Simulation summary

Formula	Symmetry	Case	Theory	Remark	Result
CH3CHCH2* → CH2CHCH2* + H* on Al/Cu-terminated θ-CuAl2(101)	-	-	harmonic transition-state theory on optB88-vdW//rev-vdW-DF2	the same calculation in rev-vdW-DF2 missed its lab check on barriers; the surface itself rearranges	log10(k_rev/s⁻¹) at 300 °C, per site at unit coverages 7.5
HfF4(-111) surface	-	top Hf atom (originally bonded to 6 F) carrying 4 H (the surface has 4 F fewer), surface area of 1.78 nm² per cell	r2SCAN+rVV10	-	Bader atomic charge of Hf 2.46 e; overall QTAIM (Bader) charge of the ligands -2.14 e; outward shift of the Hf atom -0.82 angstrom; smallest bond length linking the hafnium atom to the surface 2.11 angstrom; number of surface bonds retained by the Hf atom 2
cleavage of the Si–C bond in Si(OH)3-CH3, a molecular model of low-k organosilicate glass, by the F⁻ ion in water	-	2 additional explicit water molecules, 1 M etchant, associative mechanism	r2SCAN-D4/SMD//B3LYP-D4	this method missed its lab check	Gibbs free energy of activation ΔG‡ at 25 °C for the greatest climb from the reactants or any previously reached minimum 139.4 kJ/mol; log₁₀(k_TST/s⁻¹) per bond (25 °C, [etchant] = 1 M) -11.6
isolated Zn atom on a single MoS2 layer	-	not reacted with the substrate	rev-vdW-DF2	the same calculation in r2SCAN+rVV10 missed its lab check	adatom adsorption energy vs. free atom, sign chosen so that positive means bound 0.16 eV
HfZrO4	Pc	Ga on Hf's site next to N on O's site, polar orthorhombic phase, Hf and Zr in alternate (001) planes, charge -1, spin 1/2, on the O site with 2 Hf and 1 Zr at a mean 2.11 Å, about C1 symmetry, nucleus: Hf with 6 O at 2.03 to 2.29 Å and 1 N at 2.22 Å, 2.22 Å from the atom with the most spin	PBEsol on HSE06 geometries	this charge is never the stable one; the isotropic part lacks core polarization	¹⁷⁷Hf isotropic hyperfine parameter a_iso -16.6 MHz; ¹⁷⁷Hf anisotropic hyperfine parameter b (A∥ = a + 2b) -0.61 MHz
amorphous oxide with a metal composition of In:Ga:Zn = 2:1:1	-	Zn atom (bonded to 4 O; 3.10 Å from the defect) at interstitial H (charge +1; as a hydroxyl; nearest metals Ga at 2.4 Å, Ga at 2.6 Å, Ga at 2.8 Å, In at 3.1 Å and Zn at 3.1 Å)	r2SCAN	such values missed their lab check; a learned potential made the glass	electric quadrupole interaction constant C_Q(⁶⁷Zn) -28.1 MHz; EFG asymmetry parameter η 0.77
Ge_2O≡Ge dangling bond near the Ge(001)/GeO2 interface	-	0.9 Å into the Ge from interface 1, total charge 0, reaction: among the atoms of Ge-Cl + H2O, a step that breaks Ge-Cl and O-H and forms Ge-O, Ge-Cl, Ge-O and O-H	HISS	one path at one site in one model; a more direct path may be much lower; may include a change elsewhere in the stack; not checked against measurements	forward activation energy 0.80 eV; reverse activation energy 0.78 eV
gas-phase dissociative ionization e⁻ + AsMe2(OtBu) → AsMe(OtBu) + CH3⁺ + 2 e⁻	-	-	PBE0-D3(BJ)//ωB97X-D3(BJ)	not checked against measurements	thermodynamic energy threshold E_thr at 0 K 12.62 eV
surface reaction MoNBr3(ads) → MoBr3(ads) + N(ads) on the Mo/N termination of β-Mo2N(001)	-	-	harmonic transition-state theory on RPBE//rev-vdW-DF2	the barrier may be far too high, as the path may not begin at the reactant's lowest pose; a reactant or product has no intact minimum; further bonds break past the saddle	log₁₀ of the forward rate constant kf (s⁻¹) at 200 °C -4.2; log₁₀ of the forward rate constant kf (s⁻¹) at 300 °C -1.2; log₁₀ of the forward rate constant kf (s⁻¹) at 400 °C 0.9
wurtzite AlN	P63mc	Si on Al's site next to Zn on Al's site, charge 0, atom: Si with 4 N at 1.73 to 1.79 Å, part of the defect	HSE06 ΔSCF on r2SCAN geometries	such values missed their lab check; the frozen core may make Si's shifts 10 to 20% too large	Si 2p binding energy minus that of silicon substituting for aluminum in charge state +1 -0.64 eV
gaseous PH2(OEt)	-	name: ethoxyphosphine	G0W0@ωB97X-D3(BJ)//ωB97X-D3(BJ)	-	ionisation energy of occupied level 1, counted from the highest, degenerate levels grouped 10.0 eV; ionisation energy of occupied level 2, counted from the highest, degenerate levels grouped 11.0 eV; ionisation energy of occupied level 3, counted from the highest, degenerate levels grouped 12.2 eV; ionisation energy of occupied level 4, counted from the highest, degenerate levels grouped 13.1 eV; ionisation energy of occupied level 5, counted from the highest, degenerate levels grouped 14.1 eV; ionisation energy of occupied level 6, counted from the highest, degenerate levels grouped 14.4 eV
amorphous In-Zn-O with In:Zn = 1:2	-	O atom (bonded to 1 In and 3 Zn; 3.37 Å from the defect) at an O vacancy holding two H (charge +2; as one H on metal and a hydroxyl; the missing O was bonded to 2 In and 2 Zn; nearest metals In at 2.1 Å, Zn at 2.1 Å, Zn at 2.4 Å, In at 2.8 Å and Zn at 3.0 Å)	r2SCAN	not checked against measurements; a learned potential made the glass; without the cell's charged background, about 0.2 eV higher per unit of positive charge; with the core hole its sign may differ	initial-state O 1s core-level binding energy shift relative to the O average in the defect-free film 0.02 eV; initial-state ΔBE(O 1s) vs. the same atom without the defect 0.26 eV
zircon (ZrSiO4)	-	Y_Zr, M_tot = 1 μ_B at q = 0, M_tot = 0 μ_B at q = -1	DD-r2SCAN	-	offset ΔQ of the potential energy curve minima for charge states 0 and -1 2.97 amu^½ Å; ΔR_max between charge states 0 and -1 0.36 angstrom
gaseous TiCl4(py)	-	name: tetrachloro(pyridine)titanium	binary-encounter-Bethe (BEB) theory on Hartree-Fock orbitals with an ωB97M-V threshold	not checked against measurements	total electron-impact ionization cross section at 100 eV 25.4 Å²; total electron-impact ionization cross section at 200 eV 20.2 Å²; total electron-impact ionization cross section at 500 eV 11.9 Å²; total electron-impact ionization cross section at 1000 eV 7.20 Å²
reaction AlH3(N(CH3)3)* → AlH2(N(CH3)3)* + H* on Al-terminated γ-TiAl(110) precovered with 3.7 N(CH3)2 per nm²	-	in-plane cell area 1.37 nm²	optB88-vdW//rev-vdW-DF2	the same calculation in rev-vdW-DF2 missed its lab check on clean surfaces' barriers; the layer rearranges into a higher form than its reference, and a lower one may exist; an adsorbed state may be short-lived	intrinsic activation energy of the surface step, from the adsorbed reactant 0.03 eV
an interstitial N2 molecule in amorphous In-Ga-Zn oxide (In:Ga:Zn = 2:1:2)	-	at a site beside a void where it rests at charge 0 as an N2 molecule, with N bonded to no metal, and N bonded to no metal, Fermi level at the conduction band minimum, against N2 gas	HSE06	a learned potential made the glass; not checked against measurements; without dispersion; one site in one model; includes a lasting rearrangement of the glass	charged-state formation energy (q = 0) 1.47 eV
bare monoclinic ZrO2(-111)	-	etch step F2(g) → F (on 1 O and 1 Zr) + F (on 1 Zr), with the surface's Zr-O parted (F2 breaking its F-F bond), 1.33 nm² cell	r2SCAN+rVV10	not checked against measurements; no saddle was found	Ea from the start of the path 0.00 eV
amorphous In-Ga oxide (In:Ga = 2:1)	-	O atom (neighbours In at 2.12 Å (which has 5 O), In at 2.13 Å (5 O), Ga at 2.20 Å (5 O), In at 2.38 Å (6 O); 2.22 Å from the defect) at an O vacancy (charge +2; the missing O was bonded to 4 In; nearest metals In at 2.2 Å, In at 2.3 Å, In at 2.3 Å, In at 2.5 Å and In at 3.6 Å)	r2SCAN with half a core hole	such values missed their lab check; a learned potential made the glass	oxygen K-edge absorption threshold shift ΔE relative to the same atom in the absence of the defect -0.01 eV; O K-edge absorption centroid shift relative to the same atom without the defect -1.04 eV
Si4O5N2/Si(001) interface	-	Si dangling bond (backed by three Si, a centre of the Pb family) near the interface, 0.9 Å into the Si from interface 1, total charge 0, reaction: Si• + H2 → Si-H + H	r2SCAN	one path at one site in one model; the same calculation in HSE06 missed its lab check	reaction energy for infinitely separated reactants and products 1.47 eV
β-Si3N4(10-10) surface with 4.5 NH2 and 4.5 NH groups per nm²	-	C atom (bonded to 3 H and Ga; C-Ga 1.99 Å) of intact adsorbed GaMe3, surface concentration Γ = 0.76 nm⁻²	PBEsol ΔSCF on r2SCAN+rVV10 geometries	its lab check passed, but had no case like this	C 1s core ionization energy (relative to the vacuum level of the surface with no adsorbate, calibrated using one experimental peak) 287.63 eV
H/Si0.5Ge0.5(100)-(2×1) at a coverage of one H on each dimer atom	-	etch step (*Ge)2(*SiH)Ge• + CHF3(g) → (*Ge)2(*SiH)GeF + CHF2(g) (the dangling bond taking F from CHF3), simulation cell of 1.22 nm²	RPBE//r2SCAN+rVV10	r2SCAN+rVV10 missed its lab check on barriers; one random arrangement of the alloy; semilocal DFT tends to lower or remove radicals' barriers	activation energy from the adsorbed state 1.21 eV; TS energy relative to isolated reactants 1.36 eV; ΔE‡_rev (adsorbed products → TS) 0.56 eV; effective activation energy Ea,eff (largest rise from any state to any subsequent state, desorption included) 1.36 eV
thermal ALD process Ni(CH2CHCH2)2 → SiH2I2 for NiSi on NiSi(010) with mixed Ni/Si termination, axes b < a < c	-	doses: 10 Pa for 2 s then 100 Pa for 10 s, with 5 s purges	a mean-field microkinetic model on rev-vdW-DF2 (worse than guessing on published processes)	this model missed its lab check; growth from the precursor alone may be false; the precursor already loosens a ligand as it lands; the model has no sink for the precursor's carbon, so any that stays limits growth; some by-products' volatility is assumed; saturation is unsure, as dense layers rebuild the surface; no growth of NiSi, with solid C favoured; that may be false, as this functional puts deposition too far uphill; not yet steady	net per-cycle Ni growth at 100 °C 0.013 atoms/nm²; net per-cycle Si growth at 100 °C 0.0066 atoms/nm²
amorphous Ga-Zn-O with Ga:Zn = 1:1	-	O atom (bonded to 4 Zn; 3.28 Å from the defect) at an O vacancy holding one H (charge +1; as H on metal; the missing O was bonded to 1 Ga and 3 Zn; nearest metals Ga at 1.9 Å, Zn at 2.1 Å, Zn at 2.7 Å, Ga at 2.8 Å and Zn at 3.1 Å)	LAK on r2SCAN geometries	such values missed their lab check; a learned potential made the glass	¹⁷O quadrupole coupling C_Q (eQV_zz/h) -1.99 MHz
one H sitting in an O vacancy of amorphous Ga-Sn oxide having Ga:Sn = 1:1	-	avg. over sites	DD-PBE0	a learned potential made the glass; not checked against measurements; leaves out levels buried in the valence band, so may be too shallow; some of its traps are shallow in r2SCAN, and may ionise in a larger cell	occupied KS defect level relative to the CBM, charge state -1 -1.72 eV
intermediate of the gas-phase silylation Mo(N(CH3)2)4 + SiH2Cl2 → Mo(N(CH3)2)3(SiHCl2) + HN(CH3)2	-	spin multiplicity 1, reacting bonds limited to the existing Mo-N and the new H-N	ωB97X-D3(BJ)	-	hydrogen–nitrogen distance for the bond that the reaction forms 1.02 angstrom; hydrogen-nitrogen bond order from Mayer analysis for the bond that the reaction forms 0.90
the reaction (CH3)3CNH2* → CH3C(CH2)(CH3)NH2* + H* on Rh(111) precovered with 1.9 (MeCp) per nm²	-	1.57 nm² cell	optB88-vdW//rev-vdW-DF2	the same calculation in rev-vdW-DF2 missed its lab check on clean surfaces' barriers	intrinsic activation energy of the surface step, from the adsorbed reactant 0.96 eV
α-cristobalite SiO2(101) with 4.9 single silanols per nm²	-	band of the Mg-O stretch of OH2 bonded to Mg (one mode per cell) at the reacting site before the step Mg-O-H* + Hf(NMe2)4 → Mg-O-Hf(NMe2)3* + HNMe2 (earlier: MgCp2 binds at O-H and loses Cp as CpH, then H2O replaces the grafted group's Cp with OH, releasing CpH), 1.6 nm² cell	r2SCAN+rVV10	other bonds also changed, which the equation doesn't show	d_avg of the bonds involved in the stretching mode 1.992 angstrom; longitudinal interatomic force constant (Cartesian IFC) of the bond 6.4 eV/Å²
gaseous Y(OH)(OEt)2⁺	-	doublet, cation of: diethoxo(hydroxo)yttrium	ωB97X-D3(BJ)	-	zero point energy (ZPE) 4.090 eV
argutite (germanium dioxide)	-	Ta_Ge, M_tot = 0 μ_B at q = +1, M_tot = 1 μ_B at q = 0	HISS	this method missed its lab check	(+/0) donor level above the valence band 4.22 eV; (+/0) donor level below the conduction band 0.82 eV
amorphous oxide with a metal composition of In:Ga:Zn = 10:1:1	-	O atom (bonded to 4 In; 3.64 Å from the defect) at interstitial H (charge +1; as a hydroxyl; nearest metals In at 2.8 Å, Zn at 2.8 Å, In at 2.9 Å, Ga at 3.4 Å and In at 3.7 Å)	LAK on r2SCAN geometries	such values missed their lab check; a learned potential made the glass; includes a lasting rearrangement of the glass	¹⁷O quadrupole coupling C_Q (eQV_zz/h) -1.43 MHz
C on O's site with added H near the interface of amorphous Al2O3 on amorphous In3GaZn2O8	-	2.3 Å into the amorphous In3GaZn2O8 from interface 1	HISS	one site in one model; one charge is only metastable; the glass itself may hold the carrier; the passivant doesn't stay bonded at the defect; includes a wider rearrangement of the stack; an unsure charge correction; the same calculation in HSE06 missed its lab check	(+5/-1) charge transition level above the a-In3GaZn2O8 VBM 3.24 eV
amorphous oxide with a metal composition of In:Ga:Zn = 2:3:1	-	O atom (bonded to 2 Ga and 1 Zn; 2.60 Å from the defect) at interstitial H (charge -1; as H on metal; nearest metals Ga at 1.6 Å, Ga at 2.3 Å, Ga at 2.5 Å, Ga at 2.7 Å and Ga at 3.0 Å)	LAK on r2SCAN geometries	such values missed their lab check; a learned potential made the glass; usually not the lowest form at this charge	¹⁷O quadrupole coupling C_Q (eQV_zz/h) 4.34 MHz